First-principles data

[r²SCAN] trigonal CaSiTeO6 (P312, trigonal), T/K = 600: lattice thermal conductivity within one 100 nm grain (a) = 6.1 W/(m K), lattice thermal conductivity within one 100 nm grain (b) = 6.1 W/(m K), lattice thermal conductivity within one 100 nm grain (c) = 2.4 W/(m K)
[r²SCAN] orthorhombic CaTeO4 (Pbcn, orthorhombic), T/K = 600: lattice thermal conductivity within one 100 nm grain (a) = 2.0 W/(m K), lattice thermal conductivity within one 100 nm grain (b) = 1.7 W/(m K), lattice thermal conductivity within one 100 nm grain (c) = 3.0 W/(m K)
[r²SCAN] orthorhombic BiMg2IrO8 (Cmmm, orthorhombic), T/K = 600: lattice thermal conductivity within one 100 nm grain (a) = 3.6 W/(m K), lattice thermal conductivity within one 100 nm grain (b) = 2.8 W/(m K), lattice thermal conductivity within one 100 nm grain (c) = 6.1 W/(m K)
[r2SCAN+U] triclinic YFeW2O8 (P-1, triclinic), T/K = 600: lattice thermal conductivity within one 100 nm grain (a) = 1.9 W/(m K), lattice thermal conductivity within one 100 nm grain (b) = 1.3 W/(m K), lattice thermal conductivity within one 100 nm grain (c) = 1.5 W/(m K)
[r²SCAN] scheelite-type YAsO4, T/K = 300: lattice thermal conductivity within one 100 nm grain (a) = 9.0 W/(m K), lattice thermal conductivity within one 100 nm grain (b) = 9.0 W/(m K), lattice thermal conductivity within one 100 nm grain (c) = 6.3 W/(m K)
[r2SCAN+rVV10] orthorhombic BaAl2Se4 (Cccm, orthorhombic), T/K = 300: lattice thermal conductivity within one 100 nm grain (a) = 3.1 W/(m K), lattice thermal conductivity within one 100 nm grain (b) = 1.4 W/(m K), lattice thermal conductivity within one 100 nm grain (c) = 1.1 W/(m K)
[r²SCAN] AuIn3O6 (P-1), at 600 K: lattice thermal conductivity within one 100 nm grain (a) = 3.0 W/(m K), lattice thermal conductivity within one 100 nm grain (b) = 3.2 W/(m K), lattice thermal conductivity within one 100 nm grain (c) = 2.5 W/(m K)
[r²SCAN] monoclinic RhAsP (P2_1/c, monoclinic), T/K = 300: lattice thermal conductivity within one 100 nm grain (a) = 15 W/(m K), lattice thermal conductivity within one 100 nm grain (b) = 18 W/(m K), lattice thermal conductivity within one 100 nm grain (c) = 16 W/(m K)
[r²SCAN] rhombohedral Ca2Pt3O8 (R-3m, rhombohedral), T/K = 600: lattice thermal conductivity within one 100 nm grain (a) = 9.0 W/(m K), lattice thermal conductivity within one 100 nm grain (b) = 9.0 W/(m K), lattice thermal conductivity within one 100 nm grain (c) = 3.8 W/(m K)
[r²SCAN] Sr2CaPtO6 (P21/c), at 300 K: lattice thermal conductivity within one 100 nm grain (a) = 1.8 W/(m K), lattice thermal conductivity within one 100 nm grain (b) = 1.8 W/(m K), lattice thermal conductivity within one 100 nm grain (c) = 2.0 W/(m K)
[r²SCAN] rhombohedral CaAl2Sb2O7 (R32, rhombohedral), T/K = 300: lattice thermal conductivity within one 100 nm grain (a) = 3.6 W/(m K), lattice thermal conductivity within one 100 nm grain (b) = 3.6 W/(m K), lattice thermal conductivity within one 100 nm grain (c) = 2.9 W/(m K)
[r2SCAN+rVV10] rhombohedral BTe (R-3m, rhombohedral), T/K = 300: lattice thermal conductivity within one 100 nm grain (a) = 30 W/(m K), lattice thermal conductivity within one 100 nm grain (b) = 30 W/(m K), lattice thermal conductivity within one 100 nm grain (c) = 0.82 W/(m K)
[r²SCAN] Mg3ZnO4 (Pmmm), at 600 K: lattice thermal conductivity within one 100 nm grain (a) = 7.3 W/(m K), lattice thermal conductivity within one 100 nm grain (b) = 5.3 W/(m K), lattice thermal conductivity within one 100 nm grain (c) = 4.9 W/(m K)
[r²SCAN] Rb3TlIn2O6 (C2/m), at 600 K: lattice thermal conductivity within one 100 nm grain (a) = 2.2 W/(m K), lattice thermal conductivity within one 100 nm grain (b) = 2.1 W/(m K), lattice thermal conductivity within one 100 nm grain (c) = 1.6 W/(m K)
[r²SCAN] trigonal BaGeTeO6 (P312, trigonal), T/K = 600: lattice thermal conductivity within one 100 nm grain (a) = 4.1 W/(m K), lattice thermal conductivity within one 100 nm grain (b) = 4.1 W/(m K), lattice thermal conductivity within one 100 nm grain (c) = 1.7 W/(m K)
[r2SCAN+U] rhombohedral MnZrF6 (R-3, rhombohedral), T/K = 300: lattice thermal conductivity within one 100 nm grain (a) = 1.4 W/(m K), lattice thermal conductivity within one 100 nm grain (b) = 1.4 W/(m K), lattice thermal conductivity within one 100 nm grain (c) = 1.6 W/(m K)
[r2SCAN+U] rhombohedral NiPtF6 (R-3, rhombohedral), T/K = 300: lattice thermal conductivity within one 100 nm grain (a) = 6.8 W/(m K), lattice thermal conductivity within one 100 nm grain (b) = 6.8 W/(m K), lattice thermal conductivity within one 100 nm grain (c) = 9.2 W/(m K)
[r2SCAN+U] tetragonal MgCoF4 (I4_1md, tetragonal), T/K = 600: lattice thermal conductivity within one 100 nm grain (a) = 3.8 W/(m K), lattice thermal conductivity within one 100 nm grain (b) = 3.8 W/(m K), lattice thermal conductivity within one 100 nm grain (c) = 5.2 W/(m K)
[r2SCAN+U] orthorhombic BaNiF5 (P2_12_12_1, orthorhombic), T/K = 600: lattice thermal conductivity within one 100 nm grain (a) = 0.84 W/(m K), lattice thermal conductivity within one 100 nm grain (b) = 0.88 W/(m K), lattice thermal conductivity within one 100 nm grain (c) = 0.97 W/(m K)
[r2SCAN+rVV10] rhombohedral Cs3In2Cl9 (R-3c, rhombohedral), T/K = 300: lattice thermal conductivity within one 100 nm grain (a) = 0.46 W/(m K), lattice thermal conductivity within one 100 nm grain (b) = 0.46 W/(m K), lattice thermal conductivity within one 100 nm grain (c) = 0.43 W/(m K)
[r²SCAN] monoclinic ScIn3S6 (P2_1/m, monoclinic), T/K = 300: lattice thermal conductivity within one 100 nm grain (a) = 1.0 W/(m K), lattice thermal conductivity within one 100 nm grain (b) = 1.4 W/(m K), lattice thermal conductivity within one 100 nm grain (c) = 0.61 W/(m K)
[r²SCAN] orthorhombic La3O4Br (Cmcm, orthorhombic), T/K = 300: lattice thermal conductivity within one 100 nm grain (a) = 3.9 W/(m K), lattice thermal conductivity within one 100 nm grain (b) = 1.5 W/(m K), lattice thermal conductivity within one 100 nm grain (c) = 3.0 W/(m K)
[r²SCAN] rhombohedral Rb2Sn(IO3)6 (R-3, rhombohedral), T/K = 300: lattice thermal conductivity within one 100 nm grain (a) = 1.1 W/(m K), lattice thermal conductivity within one 100 nm grain (b) = 1.1 W/(m K), lattice thermal conductivity within one 100 nm grain (c) = 1.1 W/(m K)
[r2SCAN+rVV10] monoclinic Ag2In2TeS3 (C2, monoclinic), T/K = 300: lattice thermal conductivity within one 100 nm grain (a) = 0.57 W/(m K), lattice thermal conductivity within one 100 nm grain (b) = 0.44 W/(m K), lattice thermal conductivity within one 100 nm grain (c) = 0.52 W/(m K)